Calculated properties

[LDA on r2SCAN geometries] AlN (space group P6₃mc, No. 186), I_2 stacking fault on (0001), ε_xx = ε_yy = +2%, with x and y in the plane: change in electron potential energy across the fault in the direction of the cation face = -0.701 eV
[PBEsol on r2SCAN geometries] AlSb (space group F-43m), intrinsic stacking fault on (111): change in electron potential energy across the fault in the direction of the cation face = 0.008 eV
[PBEsol on r2SCAN geometries] SiC (space group F-43m), extrinsic stacking fault on (111): change in electron potential energy across the fault in the direction of the cation face = 0.243 eV
[LDA on r2SCAN geometries] CdTe (space group F-43m), inclusion of four hexagonally stacked layers on (111), both faces together: change in electron potential energy across the fault in the direction of the cation face = 0.005 eV
[LDA on r2SCAN geometries] InP (space group F4̄3m, No. 216), (111) coherent twin boundary, rotation twin, 3% tensile strain normal to the plane, including the work done against that constant stress: change in electron potential energy across the fault in the direction of the cation face = 0.005 eV
[HSE06 on r2SCAN geometries] InN (space group P6₃mc, No. 186), I_2 stacking fault on (0001), 2% in-plane biaxial compression: change in electron potential energy across the fault in the direction of the cation face = -0.161 eV
[HSE06 on r2SCAN geometries] AlAs (space group F-43m), coherent twin boundary on (111), a rotation twin, under 3% compressive strain along the plane's normal, counting the work against that constant stress: change in electron potential energy across the fault in the direction of the cation face = 0.038 eV
[HSE06 on r2SCAN geometries] BN (space group P6₃mc, No. 186), extrinsic stacking fault (ESF) on (0001): change in electron potential energy across the fault in the direction of the cation face = -0.124 eV
[HSE06 on r2SCAN geometries] BeTe (space group F4̄3m, No. 216), three-layer twin on (111), for the pair of bounding faces: change in electron potential energy across the fault in the direction of the cation face = -0.041 eV
[PBEsol on r2SCAN geometries] InSb (space group F4̄3m, No. 216), (111) coherent twin boundary, rotation twin, in-plane biaxial strain of −2%: change in electron potential energy across the fault in the direction of the cation face = -0.007 eV
[PBEsol on r2SCAN geometries] GaN (space group P6₃mc, No. 186), (0001) I1 intrinsic stacking fault, ε_⊥ = −3% (tension positive), energies as enthalpies at the resulting constant normal stress: change in electron potential energy across the fault in the direction of the cation face = -0.125 eV
[LDA on r2SCAN geometries] InAs (space group F-43m), coherent twin boundary on (111), a rotation twin, under 3% compressive strain along the plane's normal, counting the work against that constant stress: change in electron potential energy across the fault in the direction of the cation face = 0.012 eV
[PBEsol on r2SCAN geometries] ZnS (space group P6₃mc, No. 186), (0001) I3 (T2) stacking fault: change in electron potential energy across the fault in the direction of the cation face = -0.016 eV
[PBEsol on r2SCAN geometries] CdSe (space group F4̄3m, No. 216), extrinsic stacking fault (ESF) on (111): change in electron potential energy across the fault in the direction of the cation face = 0.045 eV
[LDA on r2SCAN geometries] CdS (space group P6₃mc, No. 186), (0001) I1 intrinsic stacking fault, ε_xx = ε_yy = +2%, with x and y in the plane: change in electron potential energy across the fault in the direction of the cation face = -0.052 eV
[HSE06 on r2SCAN geometries] ZnTe (space group F4̄3m, No. 216), (111) coherent twin boundary, rotation twin, in-plane biaxial strain of −2%: change in electron potential energy across the fault in the direction of the cation face = -0.010 eV
[LDA on r2SCAN geometries] BeO (space group P6₃mc, No. 186), I_2 stacking fault on (0001): change in electron potential energy across the fault in the direction of the cation face = -0.268 eV
[HSE06 on r2SCAN geometries] BAs (space group F4̄3m, No. 216), (111) coherent twin boundary, rotation twin, 2% biaxial tensile strain in the plane: change in electron potential energy across the fault in the direction of the cation face = -0.038 eV
[HSE06 on r2SCAN geometries] GaSb (space group F4̄3m, No. 216), embedded four-layer slab with hexagonal stacking on (111), for the pair of bounding faces: change in electron potential energy across the fault in the direction of the cation face = -0.031 eV
[LDA on r2SCAN geometries] GaP (space group F4̄3m, No. 216), (111) intrinsic stacking fault, ε_xx = ε_yy = +2%, with x and y in the plane: change in electron potential energy across the fault in the direction of the cation face = -0.008 eV
[PBEsol on r2SCAN geometries] ZnO (space group P6₃mc, No. 186), (0001) I1 intrinsic stacking fault, ε_⊥ = −3% (tension positive), energies as enthalpies at the resulting constant normal stress: change in electron potential energy across the fault in the direction of the cation face = -0.101 eV
[LDA on r2SCAN geometries] BeSe (space group F-43m), extrinsic stacking fault on (111): change in electron potential energy across the fault in the direction of the cation face = -0.022 eV
[PBEsol on r2SCAN geometries] AlP (space group F-43m), inclusion of four hexagonally stacked layers on (111), both faces together: change in electron potential energy across the fault in the direction of the cation face = 0.130 eV
[PBEsol on r2SCAN geometries] BP (space group F4̄3m, No. 216), (111) coherent twin boundary, rotational twin: change in electron potential energy across the fault in the direction of the cation face = -0.047 eV
[HSE06 on r2SCAN geometries] ZnSe (space group F4̄3m, No. 216), (111) coherent twin boundary, rotational twin: change in electron potential energy across the fault in the direction of the cation face = 0.009 eV
[LDA on r2SCAN geometries] GaAs (space group P6₃mc, No. 186), (0001) I3 (T2) stacking fault: change in electron potential energy across the fault in the direction of the cation face = 0.007 eV